IrRh<sub>3</sub>Al<sub>12</sub> in Imm2 by SOGGA11 -> mean atomic volume 16 Å³ per atom
SrMgPdZn in R3m, potassium substituting for strontium (KSr), 1-in-13 replacement by PET-OMAD-S (machine-learned potential) -> energy of substitution 1.1 eV
Sc<sub>5</sub>Ge<sub>3</sub> in Fmmm, molybdenum substituting for scandium (MoSc) (14-fold site), 1-in-20 replacement by PBEsol+DMFT -> max. long-lived d moment (PM state) 0.121 Bohr magnetons, max. instantaneous d moment 1.685 Bohr magnetons
Sr<sub>3</sub>Ta<sub>4</sub>O<sub>12</sub> in Im-3, calcium substituting for strontium (CaSr), 1-in-6 replacement by r²SCAN -> energy of substitution 0.4 eV
Ag<sub>4</sub>SnSe<sub>5</sub>, (001)-cut slab, film thickness ~8 Å by HSE -> DOS near E<sub>F</sub> (about ±0.2 eV) 0.429 states/eV per atom
IrPt in P4/nmm, neutral Ir vacancy, 32-atom cell, Pt-rich by r²SCAN+D3(BJ)-ATM+SOC (remark: doubtful: it includes the strain energy of another functional's geometry) -> ΔE<sub>f</sub> 1.1 eV
LaAg2SnGe in I4mm by OFR2 -> DOS near E<sub>F</sub> (about ±0.2 eV) 0.252 states/eV per atom
Sc<sub>3</sub>HfC<sub>2</sub>Sb<sub>2</sub> in P3m1, (11-20) surface, thickness t = 8.4 Å by r²SCAN+SOC -> calculated band-gap energy 0.0 eV
Si<sub>2</sub>C in I4<sub>1</sub>/amd, nitrogen substituting for carbon (NC), 1-in-10 replacement by r²SCAN -> energy of substitution 0.3 eV
Ti<sub>5</sub>Se<sub>4</sub> in I4/m by r²SCAN+SOC (remark: doubtful: it includes the strain energy of another functional's geometry) -> formation enthalpy -1.2 eV/atom
Ba2PtAuAl4 in Amm2, (010) surface, 10.7 Å film by PET-OMAD-S (machine-learned potential) -> surface formation energy 1.0 J/m^2
InAl<sub>2</sub>B<sub>3</sub>N<sub>6</sub> in Cm, neutral aluminum vacancy (VAl) (4-fold site), relative to the pure elements, supercell of 36 atoms by r²SCAN -> ΔE<sub>f</sub> 7.7 eV
GaAlSSe<sub>2</sub> in Cc by GGA-PBEsol -> hole conductivity effective mass (directional harmonic mean) 0.481 m0, G<sub>H</sub> 21.56 GPa, isotropic Young's modulus in the Voigt–Reuss–Hill (VRH) scheme 53.02 GPa, Poisson's ratio from the Hill-averaged bulk and shear moduli 0.230, v<sub>L</sub> (polycrystal) 3.902 km s⁻¹, transverse sound velocity v<sub>t</sub> of the polycrystalline aggregate 2.312 km s⁻¹
FrAt in Pm-3m, (110) surface, thickness t = 13.2 Å by PET-MAD-S 1.6 (machine-learned potential) -> surface formation energy 0.2 J/m^2
BiAlO<sub>3</sub>, (100)-cut slab, thickness t ≈ 8 Å (ordered-cell indices), La substitution at the outermost Bi sites by HSEsol -> calculated band-gap energy 3.9 eV
Y6Cu2Zn3Ag in I4mm by r²SCAN -> formation enthalpy -0.3 eV/atom
MgPtPd<sub>4</sub> in Cmmm by r²SCAN -> a 3.921 Å, unit-cell parameter b 11.71 Å, unit cell dimension c 3.936 Å, ρ 11.86 g cm⁻³, ⟨d<sub>NN</sub>⟩ 2.753 Å, minimum atomic pair distance r<sub>min</sub> 2.748 Å
In2Ga3BAs6 in Pmm2, neutral In vacancy (site 1 of 2), 24-atom cell, from the pure elements by BEEF-vdW (remark: doubtful: it includes the strain energy of another functional's geometry) -> ΔE<sub>f</sub> 1.4 eV
MgPt<sub>2</sub>In in P4/mmm, lead substituting for indium (PbIn), 1-in-8 replacement by PET-OMat-S (machine-learned potential) -> energy of substitution 1.3 eV
Co3NiGe8 in C2, neutral Co vacancy (site 3 of 3), 36-atom cell by PBEsol+DMFT -> max. long-lived d moment (PM state) 0.090 Bohr magnetons, max. instantaneous d moment 1.357 Bohr magnetons
V<sub>8</sub>Ru in I4/mmm, (101) surface, thickness t = 5.6 Å by HISS (remark: doubtful: it includes the strain energy of another functional's geometry) -> surface formation energy 3.1 J/m^2
YCo<sub>2</sub>Zn in R3m, (11-20) surface, thickness t = 4.0 Å by HISS -> net spin moment 0.8 μB per atom
TaNbSi<sub>3</sub>C<sub>5</sub> in P3m1, antimony substituting for tantalum (SbTa), 1-in-4 replacement by r²SCAN+SOC -> DOS near E<sub>F</sub> (about ±0.4 eV) 0.279 states/eV per atom
BaAg2Ge2 in I4/mmm by r²SCAN -> DOS near E<sub>F</sub> (about ±0.4 eV) 0.353 states/eV per atom